Simulation summary

Compound & Symmetry & System & Theory & Remark & Result \\
\hline
CaSi & Cmcm & oxygen at an interstitial site & DFT-PBEsol & not checked against measurements & ΔE$_f$ relative to the most stable O site (Ca-rich limit set by E$_f$ = 0 for a native defect) 0.27 eV; ΔE$_f$ relative to the most stable O site (Si-rich limit set by E$_f$ = 0 for a native defect) 0.00 eV; E$_f$ − E$_f$,min for O sites at mid-range chemical potentials 0.00 eV \\
AlRh & Pm$\bar{3}$m & substitutional O (O_Rh) in the off-centre configuration & RPBE & not checked against measurements & ΔE$_f$ relative to the most stable O site (Rh-rich limit set by E$_f$ = 0 for a native defect) 0.00 eV; ΔE$_f$ relative to the most stable O site (Al-rich limit set by E$_f$ = 0 for a native defect) 0.00 eV; E$_f$ − E$_f$,min for O sites at mid-range chemical potentials 0.00 eV \\